Compound & Case & Functional & Remark & ⁷¹Ga quadrupole coupling constant (C_Q) [MHz] \\
\hline
amorphous Ga$_{2}$O$_{3}$ (a-Ga$_{2}$O$_{3}$) & Ga atom (bonded to 4 O; to 5 O without the defect; 3.61 Å from the defect) at an O vacancy with one H 2.5 Å away (charge -1; as H on metal; the missing O was bonded to 3 Ga; the metals nearest to the vacant site are Ga at 1.1 Å, Ga at 1.6 Å, Ga at 2.5 Å, Ga at 3.1 Å and Ga at 3.4 Å) & LAK on r²SCAN geometries & such values missed their lab check; a learned potential made the glass; metals trap two of the electrons & 11.3 \\
amorphous multicomponent oxide with In, Ga and Zn cations in a mole ratio of 2:3:1 & Ga atom (bonded to 5 O at 1.87 to 2.15 Å), quenched, defect-free, sample ID 7 & LAK on r²SCAN geometries & such values missed their lab check; a learned potential made the glass & 30.0 \\
amorphous In-Ga oxide (In:Ga = 1:5) & Ga atom (bonded to 4 O and 1 H; to 4 O without the defect; 1.77 Å from the defect) at an O vacancy with two H 4.2 and 7.2 Å away (charge +2; as one H on metal and a hydroxyl; the missing O was bonded to 3 Ga; the metals nearest to the vacant site are Ga at 1.9 Å, Ga at 2.2 Å, Ga at 2.3 Å, Ga at 3.0 Å and Ga at 3.0 Å) & LAK on r²SCAN geometries & such values missed their lab check; a learned potential made the glass & -8.8 \\
amorphous multicomponent oxide with In, Ga and Zn cations in a mole ratio of 1:2:1 & Ga atom (bonded to 4 O; 2.89 Å from the defect) at interstitial H (charge +1; as a hydroxyl; nearest metals Ga at 2.4 Å, Ga at 2.8 Å, Ga at 2.8 Å, Zn at 2.8 Å and Ga at 2.9 Å) & LAK on r²SCAN geometries & such values missed their lab check; a learned potential made the glass; includes a lasting rearrangement of the glass; the sign means little, as η is near 1 & -22.5 \\